Computed values

Compound	Space group	Case	Method	Remark	a_iso(⁹¹Zr) [MHz]
monoclinic ZrO2	-	lanthanum-for-zirconium substitution (La_Zr), charge +2, spin 3/2, about C1 symmetry, nucleus: Zr with 7 O at 2.03 to 2.33 Å, 9.43 Å from the atom with the most spin	PBEsol on HSE06 geometries	a lower, rearranged state exists; the isotropic part is numerically unsure by about 3 MHz; the isotropic part lacks core polarization	-1.70
ordered Hf0.5Zr0.5O2	Pc, No. 7	hydrogen-scandium pair (H_i–Sc_Hf), polar orthorhombic phase, Hf and Zr in alternate (001) planes, charge -1, spin 1/2, about C1 symmetry, nucleus: Zr with 7 O at 2.05 to 2.25 Å, 3.54 Å from the atom with the most spin	PBEsol on HSE06 geometries	hardly checked against measurements for such a metal; this charge is never the stable one; much of the isotropic part may be the PAW potential's error; the isotropic part is numerically unsure by about 3 MHz; the orbital term is left out, and may be large; the isotropic part lacks core polarization	-13.1